{"formula": "SrAu2AgZn2", "sg": "P-3m1", "xc": "optB88-vdW", "density of states within about 0.2 eV of the Fermi energy [states/eV per atom]": 0.376}
{"formula": "V5Al3 (100)", "sg": "I-4m2", "case": "film thickness 5.5 Å", "xc": "r2SCAN", "density of states within about 0.2 eV of the Fermi energy [states/eV per atom]": 1.020}
{"formula": "TiTe (100)", "sg": "Pnma", "case": "film thickness 10.1 Å", "xc": "r2SCAN+rVV10", "density of states within about 0.2 eV of the Fermi energy [states/eV per atom]": 0.895}
{"formula": "SrMgPt2Sn", "sg": "I-4m2", "xc": "r2SCAN+D3(BJ)+SOC", "density of states within about 0.2 eV of the Fermi energy [states/eV per atom]": 0.426}
{"formula": "La6SbTe3S2 (010)", "sg": "C2/m", "case": "film thickness 19.6 Å", "xc": "BEEF-vdW", "density of states within about 0.2 eV of the Fermi energy [states/eV per atom]": 0.786}
{"formula": "UBi2", "sg": "P4/nmm", "case": "(100) surface, 4.4 Å film", "xc": "r2SCAN", "remark": "not the ground state", "density of states within about 0.2 eV of the Fermi energy [states/eV per atom]": 0.665, "spin polarization near the Fermi level [%]": 17.68, "largest local magnetic moment (spin contribution) [μ_B]": 2.446}
{"formula": "NiCu8 (001)", "sg": "I4/mmm", "case": "film thickness 5.3 Å", "xc": "N12", "remark": "doubtful", "density of states within about 0.2 eV of the Fermi energy [states/eV per atom]": 0.395}
{"formula": "YNi4GaAl2 (10-10)", "sg": "R-3m", "case": "film thickness 3.5 Å", "xc": "r2SCAN", "density of states within about 0.2 eV of the Fermi energy [states/eV per atom]": 0.668}
{"formula": "WIr3Co2", "case": "(110) thin film, around 8 Å in thickness, indices relative to the ordered structure's axes, outermost Co exchanged for Ru", "xc": "PBEsol", "density of states within about 0.2 eV of the Fermi energy [states/eV per atom]": 1.276, "spin polarization near the Fermi level [%]": -15.42, "largest local magnetic moment (spin contribution) [μ_B]": 0.902}
{"formula": "Ti2Ni2Sn (100)", "sg": "P42/mnm", "case": "film thickness 6.7 Å", "xc": "LDA", "density of states within about 0.2 eV of the Fermi energy [states/eV per atom]": 0.915}
{"formula": "Cu2MoBr6", "sg": "R-3", "xc": "r2SCAN+rVV10", "density of states within about 0.2 eV of the Fermi energy [states/eV per atom]": 0.564, "spin polarization near the Fermi level [%]": 98.64, "largest local magnetic moment (spin contribution) [μ_B]": 1.986}
{"formula": "HfZrMoZn", "sg": "P4mm", "xc": "WC", "density of states within about 0.2 eV of the Fermi energy [states/eV per atom]": 0.886, "avg. Fermi velocity vF [10⁵ m/s]": 3.698}